First-principles data

We ran DFT-r2SCAN on Ga2InBa8 in No. 44 and found that its N(E_F) is 0.64 per eV per atom.
When Pd3P in No. 62 is calculated with DFT-r2SCAN, the N(E_F) is 0.32 per eV per atom.
When Y3Sb2As in No. 139 is calculated with r²SCAN+rVV10, the N(E_F) is 0.11 per eV per atom.
We ran DFT-r2SCAN on PdNi3V2 in No. 25 and found that its N(E_F) is 0.82 per eV per atom.
When Ba2PdPt4Ga3 in P-4m2 is calculated with DFT-r2SCAN, the N(E_F) is 0.42 per eV per atom.
When Ni5HfSc4 in No. 123 is calculated with DFT-r2SCAN, the N(E_F) is 0.69 per eV per atom.
When CaYPd2In4 in Amm2 is calculated with DFT-r2SCAN, the N(E_F) is 0.43 per eV per atom.
When ZrInBa2O6 in No. 225 is calculated with DFT-r2SCAN, the N(E_F) is 0.56 per eV per atom.
When Pd4RhY in No. 65 is calculated with DFT-r2SCAN, the N(E_F) is 0.77 per eV per atom.
When NbV2Rh in P42/mmc is calculated with DFT-r2SCAN, the N(E_F) is 0.61 per eV per atom.
When Fe3MnTi4 in No. 123 is calculated with DFT-r2SCAN, the N(E_F) is 0.34 per eV per atom.
We ran DFT-r2SCAN on LaMg11Al in C2/m and found that its N(E_F) is 0.37 per eV per atom.
We ran DFT-r2SCAN on Co2N in No. 58 and found that its N(E_F) is 0.30 per eV per atom.
When Mg4Ru2GeSi in P-6m2 is calculated with DFT-r2SCAN, the N(E_F) is 0.55 per eV per atom.
When AuAg4Mg5 in No. 123 is calculated with DFT-r2SCAN, the N(E_F) is 0.26 per eV per atom.
We ran DFT-r2SCAN on SrZnIn2 in Cmcm and found that its N(E_F) is 0.38 per eV per atom.
When In3Au2MgCa2 in No. 8 is calculated with DFT-r2SCAN, the N(E_F) is 0.34 per eV per atom.
When Mg2Pt4Si3 in Cmce is calculated with DFT-r2SCAN, the N(E_F) is 0.32 per eV per atom.
We ran DFT-r2SCAN on ZnCeGeO in No. 129 and found that its N(E_F) is 0.32 per eV per atom.
We ran DFT-r2SCAN on AlZn2Pt2RhZr3 in No. 38 and found that its N(E_F) is 0.57 per eV per atom.
When AgSr6Ba3 in No. 11 is calculated with DFT-r2SCAN, the N(E_F) is 0.79 per eV per atom.
We ran DFT-r2SCAN on HfPd6Bi in P4/mmm and found that its N(E_F) is 0.37 per eV per atom.
We ran DFT-r2SCAN on Pu2C2Br in No. 15 and found that its N(E_F) is 0.78 per eV per atom.
When La2NiSe in Cmcm is calculated with r²SCAN+rVV10, the N(E_F) is 0.61 per eV per atom.
We ran r²SCAN+rVV10 on Sr2YTe3 in C2/m and found that its N(E_F) is 0.38 per eV per atom.
When SnNiCuS4 in No. 74 is calculated with DFT-r2SCAN, the N(E_F) is 0.28 per eV per atom.
We ran DFT-r2SCAN on 5H-AlCaSi and found that its N(E_F) is 0.36 per eV per atom.
When Am4Cr3MgO12 in No. 2 is calculated with r²SCAN+U, the N(E_F) is 0.30 per eV per atom.
When Ag3PtSr2 in No. 8 is calculated with DFT-r2SCAN, the N(E_F) is 0.32 per eV per atom.
We ran DFT-r2SCAN on ZnIr2Si in No. 123 and found that its N(E_F) is 0.32 per eV per atom.
We ran DFT-r2SCAN on VIrNiS4 in No. 74 and found that its N(E_F) is 0.53 per eV per atom.
When InAuAg4 in No. 65 is calculated with DFT-r2SCAN, the N(E_F) is 0.27 per eV per atom.